Computed values

RPBE run on platinum at the coincidence interface joining the (111) face of copper to the tantalum-terminated (0001) face of trigonal Ta₂N, one impurity atom per 0.72 nm², near-coincidence match of 13:9 surface cells, in-plane rotation 13.9°, misfit accommodated by straining Ta₂N -1.2% and -1.2% (remark: the same calculation in r2SCAN missed its lab check; an idealized interface, with no sites tried inside the Ta2N; the conductor would break within itself first) finished: change in ideal work of separation per segregant atom, Rice-Wang thermodynamic model, segregant on the Ta₂N fracture surface (negative if embrittling) = -0.49 eV
DFT-PBEsol run on OH-covered monoclinic HfO₂(1̄11) (2.3 terminal OH nm⁻², 2.3 bridging OH nm⁻²), band of the O-H stretch of hydrogen-bonded OH bonded to two Hf (2 modes per cell) at the reacting site before the step O-H* + Si(nPr)Cl3 → O-Si(nPr)Cl2* + HCl, simulation cell of 1.3 nm² (remark: such values missed their lab check in r2SCAN+rVV10) finished: mean harmonic wavenumber weighted by IR intensity = 2684 cm-1
DFT (r2SCAN) run on amorphous indium-gallium oxide (2:1 In:Ga), O vacancy holding one H (charge +1) (remark: not checked against measurements; a learned potential made the glass; without the cell's charged background, about 0.2 eV higher per unit of positive charge; with the core hole its sign may differ; some sites aren't minima in HSE06; some sites include a lasting rearrangement of the glass) finished: initial-state O 1s core-electron binding energy shift (ΔCEBE) from the same atoms in the defect-free host, averaged over O within 4 Å of the defect, mean of 24 sites sampled = 0.09 eV, initial-state O 1s binding energy shift (averaged over O atoms within 4 Å of the defect, relative to the same atoms in the defect-free structure, minimum of 24 sites) = -0.12 eV, initial-state O 1s binding energy shift (averaged over O atoms within 4 Å of the defect, relative to the same atoms in the defect-free structure, maximum of 24 sites) = 0.22 eV
DFT-PBEsol run on Pd (Fm-3m), in tension along [111], other stresses relaxed (remark: the same calculation in r2SCAN missed its lab check; in r2SCAN an instability sets in before the peak) finished: tensile σ_ideal (first true-stress peak) = 26.5 GPa
hybrid DFT (HSE06) run on AlN (aluminium nitride), complex formed by an O-on-N substitution and a Mg-on-Al substitution (O_{N}–Mg_{Al}), charge +1, spin 1/2, about Cs symmetry, nucleus: N with 4 Al at 1.88 to 1.90 Å, 2.92 Å from the atom with the most spin finished: nitrogen-14 hyperfine interaction tensor eigenvalue closest to zero = -1.14 MHz, ¹⁴N principal hyperfine coupling constant (middle by magnitude) = -1.17 MHz, largest-magnitude principal value of the ¹⁴N hyperfine tensor = 8.82 MHz, core-polarization contribution to the ¹⁴N isotropic hyperfine coupling constant = -3.22 MHz
r²SCAN+rVV10 run on SiO₂(101) (α-cristobalite, 4.9 single silanols/nm²), reaction O-H* + SiCl4 + pyridine → O-SiCl3* + pyridine·HCl (first ligand exchange), simulation cell of area 1.63 nm² finished: ΔZPE (adsorbed reactants → transition state) = -0.06 eV, zero-point vibrational energy (ZPVE) correction to the transition state energy with respect to the isolated reactants = -0.02 eV, zero-point correction to the co-adsorption energy of both molecules before reaction = 0.04 eV, ZPE correction to the reaction energy from separated reactants to separated products = -0.05 eV
PBEsol ΔSCF on r²SCAN+rVV10 geometries run on bare Ir(111), Cl atom (in Cl3W; bonded to W) of the adsorbed product of the step WCl4* → WCl3* + Cl* (earlier: WCl5 dissociates at its bond to Cl), coverage 0.98 per nm² (remark: not checked against measurements; the product may have lower forms; a charge-transfer final state, so the main line may lie higher) finished: Cl 2p3/2 binding energy shift relative to Cl bonded to H in gas-phase HCl (work function of the adsorbate-free surface added) = -3.89 eV
transition-state theory on PBEsol run on single W adatom on the Mo(110) surface alloy with 25 at.% Mn in the outermost layer (remark: not checked against measurements; the added element's arrangement is assumed) finished: rate constant k_hop(25 °C) per path, easiest direction = 1.2e-10 s⁻¹, rate constant k_hop(100 °C) per path, easiest direction = 3.5e-06 s⁻¹, rate constant k_hop(250 °C) per path, easiest direction = 0.43 s⁻¹, rate constant k_hop(400 °C) per path, easiest direction = 290 s⁻¹
transition-state theory on HSE06-D3(BJ)//r²SCAN+rVV10 with a ωB97M-V cluster correction run on Si(110), with one H on each top Si atom, etch step (*Si)(*SiH)2Si• + PF5(g) → (*Si)(*SiH)2SiF + PF4(g) (the dangling bond taking F from PF5), 1.25 nm² cell (remark: r2SCAN+rVV10 missed its lab check on barriers; semilocal DFT tends to lower or remove radicals' barriers) finished: base-10 logarithm of the reaction rate in s⁻¹ per unoccupied site, starting from the gaseous reactant at 1 Torr and 25 °C = -7.2, base-10 logarithm of the reaction rate in s⁻¹ per unoccupied site, starting from the gaseous reactant at 1 Torr and 250 °C = -3.6, base-10 logarithm of the reaction rate in s⁻¹ per unoccupied site, starting from the gaseous reactant at 1 Torr and 600 °C = -1.4, log10 of the rate constant in s⁻¹ for reaction from the adsorbed state at 25 °C = 3.0
HISS run on interstitial H near the interface of Al2O3 on Ge(001), 0.9 Å into the amorphous Al2O3 from interface 1, the upper (001) face of Ge against Al2O3, bonded to 1 O at charge +1, bonded to 1 O at charge -1 (remark: one site in one model; shallow levels aren't counted; includes a wider rearrangement of the stack; the H stays a proton, with its electrons on the stack's own atoms) finished: charge state of lowest formation energy with E_F at the germanium valence band edge = 1 e, stable charge state with the Fermi level at the conduction band minimum of Ge = -1 e
rev-vdW-DF2 run on the reaction Al(N(CH3)2)Cl* → Al(N(CH3)2)* + Cl* on Al/Cu-terminated η2-CuAl(001) (axes b < c < a) (remark: this method puts whole depositions too far uphill) finished: reaction energy with each species adsorbed separately = 0.22 eV
r²SCAN on HSE06 geometries run on BN (F-43m), Cu on B's site, charge 0, spin 1, about C2v symmetry, nucleus: Cu with 4 N at 1.79 to 1.82 Å, part of the defect and with the most spin (remark: transition-metal guests' couplings missed their lab check; much of the isotropic part may be the PAW potential's error; the orbital term is left out, and may be large) finished: ⁶³Cu isotropic hyperfine constant = -152 MHz
PBEsol at r²SCAN's lattice run on HfZrO₄ (hafnium zirconate) (#7), Al-on-Zr substitution (Al_{Zr}), polar orthorhombic phase, Hf and Zr in alternate (001) planes, charge -1, C1 symmetry, atom: the defect's Al, with 6 O as neighbours finished: Einstein frequency along the stiffest axis (all other atoms fixed, 96-site supercell, single k-point) = 352 cm-1
HSE06 on r²SCAN geometries run on SiGe (F-43m) with Be on 3.12% of the Ge sites (7.3×10²⁰ cm⁻³), ordered alloy, periodic array of neutral dopants, at the undoped r2SCAN lattice, no spin-orbit coupling (remark: this method missed its lab check) finished: optical (conductivity) effective mass of holes = 0.347 m_0, Drude plasma frequency = 2.41 eV
r²SCAN+rVV10//rev-vdW-DF2 run on atomic Cl adsorbed on Si-terminated NbSi2(10-12) precovered with 5.2 Cl per nm², 1.53 nm² cell (remark: the same calculation in rev-vdW-DF2 missed its lab check on clean surfaces) finished: adsorption energy (negative values indicate binding) = -3.50 eV, change in adsorbate binding energy from the clean surface (positive = weakened, negative = strengthened) = 0.31 eV
ωB97M-V/SMD//B3LYP-D4 run on the fourth intermediate in the aqueous cleavage of the Si-N bond of Si(NH2)2(OH)-NHSiH3 (a cluster model of silicon nitride) by acid hydrolysis with H3O⁺, 6 further explicit waters, etchant at 1 mol/L, associative path; at this point: adduct finished: Wiberg bond index of the Si–N bond to the leaving group = 0.76, IAO net charge q(Si) of the central atom = 1.77 e, IAO charge on the leaving N = -1.19 e
rev-vdW-DF2 run on cyclo[CH(SiI)CHCHCHCH] adsorbed on the mixed Si/Ti termination of C54-TiSi₂(131), axes labelled a < b < c finished: minimum bond length from adsorbed-species iodine to surface titanium = 2.83 Å, minimum Si(ads)-Si(surf) bond distance = 2.42 Å, minimum bond length from adsorbed-species silicon to surface titanium = 2.50 Å, minimum bond length from adsorbed-species carbon to surface titanium = 2.28 Å, minimum bond length from adsorbed-species carbon to surface silicon = 1.99 Å, I–Si bond length in the adsorbate = 2.76 Å
DFT-PBEsol run on β-Si₃N₄(0001) (NH₂: 6.0 nm⁻², NH: 6.0 nm⁻²), band of the rock of NH2 bonded to Si (2 modes per cell) at the reacting site after the step N-H* + Si(nPr)(OMe)3 → N-Si(nPr)(OMe)2* + MeOH, simulation cell of 1.5 nm² (remark: not checked against measurements; the product may have lower forms) finished: surface-normal component of the infrared intensity per cell = 18 km/mol
HSE06-D3(BJ)//r²SCAN+rVV10 with a ωB97M-V cluster correction run on Si0.5Ge0.5(100)-(2×1), with one F on each dimer atom, etch step F2(g) → F (on a further Ge) + F (on a further Si), with the surface's Ge-Si parted (the first reaction of F2 near the Si-Ge back bond of (*Ge)SiF3; once the site has reacted with 2 F2), near the site: one Ge atom starts bonded to Si at 2.36, Ge at 2.43, Ge at 2.44, Ge at 2.45 Å, 1.22 nm² cell (remark: not checked against measurements; one random arrangement of the alloy) finished: adsorption energy E_ads prior to reaction, with negative values for exothermic adsorption = -0.08 eV, reaction energy ΔE_r from the isolated reactants to the product = -7.70 eV
rev-vdW-DF2 run on bilayer of GaSe-type Ga2SSe (S-Ga-Ga-Se from the bottom) in AbbA BaaB stacking, stacking listed bottom to top, anions in uppercase (remark: not checked against measurements) finished: VBM relative to the vacuum level above = -5.652 eV, CBM vs. vacuum (top surface) = -4.055 eV
DFT (r2SCAN) run on amorphous In-Ga-Zn oxide (In:Ga:Zn = 10:1:1), O atom (bonded to 3 In and 1 Ga; 3.79 Å from the defect) at an O vacancy with one H 3.1 Å away (charge -1; as H on metal; the missing O was bonded to 4 In; the metals nearest to the vacant site are In at 1.7 Å, In at 1.9 Å, In at 2.2 Å, In at 3.1 Å and In at 3.7 Å) (remark: such values missed their lab check; a learned potential made the glass; it may ionize in a larger cell; metals trap two of the electrons, and in HSE06 such forms are almost never as stable as charge +1) finished: ¹⁷O C_Q = -2.02 MHz, EFG asymmetry parameter η = 0.85
r²SCAN on HSE06 geometries run on β-Ga2O3 (C2/m), Cl on O's site next to Li on Ga's site, charge 0, spin 1/2, on the Ga site with 4 O at a mean 1.84 Å and the O site with 3 Ga at a mean 1.91 Å, about C1 symmetry, nucleus: Ga with 4 O at 1.83 to 1.86 Å, 3.28 Å from the atom with the most spin finished: atomic spin population (Voronoi partitioning) = -0.002 electrons
hybrid DFT (HSE06) run on GaN (gallium mononitride), interstitial Pt (Ptᵢ), charge +1, spin 1/2, about C1 symmetry, nucleus: Ga with 4 N at 1.89 to 2.05 Å and 1 Pt at 2.48 Å, 2.48 Å from the atom with the most spin (remark: the isotropic part lacks core polarization) finished: isotropic hf interaction constant a of ⁶⁹Ga = -97.6 MHz, axial hyperfine coupling constant b of ⁶⁹Ga (with A∥ = a + 2b) = -2.53 MHz
hybrid DFT (HSE06) run on added N atom at a regular Si-Si bond near the Si₄O₅N₂/Si(001) interface, 0.1 Å deep in a-Si₄O₅N₂, measured from interface 2 (remark: one site in one model; shallow levels aren't counted; the defect moves or rebonds away from this site) finished: charge state of lowest formation energy with E_F at the silicon valence band edge = 1 e, stable charge state with the Fermi level at the conduction band minimum of Si = -1 e
r²SCAN + Landauer transport run on S at the coherent Σ3 (112)[11̄0] twin STGB of W (bcc), taking the place of tungsten atoms, 8.13 solute atoms per square nanometre (remark: this method missed its lab check on pure metals' clean boundaries; the solute changed the boundary's structure; may not be converged) finished: impurity-induced excess boundary resistance (resistance × area) = 1.38 fΩ m², resistance-area product = 2.38 fΩ m², 1 − T̄ (T̄ = mean electron transmission probability) = 66.6 %, conductance per area from the Landauer formula = 0.2801 ×10¹⁵ S/m²
transition-state theory with Eckart tunneling on ωB97M-V//ωB97X-D3(BJ) run on gas-phase ligand-exchange reaction TaH₂I₃ + AlH₃ → TaH₃I₂ + AlH₂I (remark: not checked against measurements; in ωB97M-V at 300 °C it's limited by collisions, so only an upper bound; overstated, as the saddle lies below the reactants; the pair may be trapped as a complex) finished: log10 of the high-pressure-limit rate constant (cm³ molecule⁻¹ s⁻¹) at 100 °C = -9.4, log10 of the high-pressure-limit rate constant (cm³ molecule⁻¹ s⁻¹) at 200 °C = -9.3, log10 of the high-pressure-limit rate constant (cm³ molecule⁻¹ s⁻¹) at 300 °C = -9.3, log10 of the high-pressure-limit rate constant (cm³ molecule⁻¹ s⁻¹) at 400 °C = -9.3
harmonic transition-state theory on rev-vdW-DF2 run on the reaction PF2* → PF* + F* on Al/Ru-terminated RuAl(110) (remark: this method missed its lab check on barriers) finished: log10 of the rate constant of the forward reaction in s⁻¹ at 200 °C = 10.1, log10 of the rate constant of the forward reaction in s⁻¹ at 300 °C = 10.6, log10 of the rate constant of the forward reaction in s⁻¹ at 400 °C = 10.9, log10 of the reverse reaction rate per site in s⁻¹ at unit coverages and 300 °C = 8.2
DD-PBE0 + transition-state theory with r²SCAN prefactors run on interstitial O in amorphous In-Ga-Zn-O with an In:Ga:Zn atomic ratio of 1:3:2, averaged over sites (remark: a learned potential made the glass; not checked against measurements; it may sooner change its charge at some sites; a lower hop is often missed) finished: log10 Γ for the lowest-barrier hop of the extra oxide ion, Γ in s⁻¹, q = -2, 100 °C = 0.0, log10 Γ for the lowest-barrier hop of the extra oxide ion, Γ in s⁻¹, q = -2, 250 °C = 3.7, log10 Γ for the lowest-barrier hop of the extra oxide ion, Γ in s⁻¹, q = -2, 400 °C = 5.8
hybrid DFT (HSE06) run on V_P near the interface of Al₂O₃ with the In-terminated (001) face of InP, 1.9 Å into the InP from interface 2, the lower cation-terminated (001) face of InP against Al2O3, at a site bonded to 4 In (remark: one site in one model; includes a wider rearrangement of the stack; this method missed its lab check) finished: effective correlation energy U_eff at charge state -1 = -0.10 eV
r²SCAN on HSE06 geometries run on α-Al2O3 (R-3c), Si on Al's site next to Zr on Al's site, charge +1, spin 1/2, about C1 symmetry, nucleus: Al with 6 O at 1.84 to 1.98 Å, 3.66 Å from the atom with the most spin (remark: this charge is never the stable one; the sign means little, as η is near 1) finished: ²⁷Al quadrupolar coupling constant = -2.49 MHz
transition-state theory with Eckart tunneling on ωB97M-V//ωB97X-D3(BJ) run on the gas-phase protolysis WCl4F + HF → WCl3F2 + HCl (remark: this method missed its lab check on rates; strong spin-orbit coupling is left out) finished: log10 of the high-pressure-limit rate constant (cm³ molecule⁻¹ s⁻¹) at 100 °C = -13.2, log10 of the high-pressure-limit rate constant (cm³ molecule⁻¹ s⁻¹) at 200 °C = -13.2, log10 of the high-pressure-limit rate constant (cm³ molecule⁻¹ s⁻¹) at 300 °C = -13.1, log10 of the high-pressure-limit rate constant (cm³ molecule⁻¹ s⁻¹) at 400 °C = -13.0
hybrid DFT (HSE06) run on zircon (ZrSiO₄), complex formed by a vacancy on the Zr sublattice and a F-on-O substitution (V_{Zr}–F_{O}), charge 0, spin 1/2, about C1 symmetry, nucleus: F with 1 Si at 1.62 Å and 1 Zr at 2.48 Å, part of the defect, 3.17 Å from the atom with the most spin (remark: this charge is never the stable one) finished: atomic spin population (Voronoi partitioning) = 0.001 electrons